DFT results

Within DFT (PBE), YInAl2N4 (Cm, monoclinic) (same cell size and shape as YInGa2N4) is found to have a directional harmonic mean hole mass ⟨1/m_h*⟩⁻¹ of 0.525 mₑ.

NaLiC2 (Imm2) was studied in PW91, where its directional harmonic mean hole mass ⟨1/m_h*⟩⁻¹ equals 2.101 mₑ.

Within DFT (PBE), SnGeO4 (P2/c, monoclinic) (remark: doubtful) is found to have a directional harmonic mean hole mass ⟨1/m_h*⟩⁻¹ of 2.132 mₑ.

Within LAK, YScN2 (P4/mmm) is found to have a directional harmonic mean hole mass ⟨1/m_h*⟩⁻¹ of 0.383 mₑ.

Within GLLB-SC, GaAl2P3 (Cc, monoclinic) is found to have a directional harmonic mean hole mass ⟨1/m_h*⟩⁻¹ of 0.342 mₑ.

Within DFT (PBEsol), Cd4ZnSe5 (I-4m2, tetragonal) (under uniaxial strain of +1.6% in the [001] direction) is found to have a directional harmonic mean hole mass ⟨1/m_h*⟩⁻¹ of 0.141 mₑ, an E_strained − E_unstrained of 0.529 meV atom⁻¹ and an applied uniaxial stress (σ > 0 for tension) of 0.476 GPa.

WMo3S6Se2 (Cm, monoclinic) (under 6 GPa) was studied in r²SCAN+rVV10, where its directional harmonic mean hole mass ⟨1/m_h*⟩⁻¹ equals 0.612 mₑ.

Cd2SSe (Cm, monoclinic) ((100) biaxial strain, ε = +0.5%) was studied in DFT (PBE), where its directional harmonic mean hole mass ⟨1/m_h*⟩⁻¹ equals 0.239 mₑ, its E_strained − E_unstrained equals 0.211 meV atom⁻¹ and its ⟨σ_∥⟩ (tension positive) equals 0.317 GPa.

In3ScO6 (R3, rhombohedral) was studied in DFT (PBE) (remark: doubtful), where its directional harmonic mean hole mass ⟨1/m_h*⟩⁻¹ equals 2.027 mₑ.

Within DFT (PBEsol), a 2D sheet of CdZnF4 (uniaxial ε = +3.6% along the shortest lattice translation) (remark: doubtful) is found to have a directional harmonic mean hole mass ⟨1/m_h*⟩⁻¹ of 2.962 mₑ.

Ga3ScO6 (Cm, monoclinic) ((001) biaxial strain, ε = -2.4%) was studied in DFT (PBE), where its directional harmonic mean hole mass ⟨1/m_h*⟩⁻¹ equals 3.542 mₑ, its E_strained − E_unstrained equals 11.87 meV atom⁻¹ and its ⟨σ_∥⟩ (tension positive) equals -6.868 GPa.

SnSiO4 (P2_1, monoclinic) was studied in DFT (PBE) (remark: doubtful), where its directional harmonic mean hole mass ⟨1/m_h*⟩⁻¹ equals 5.320 mₑ.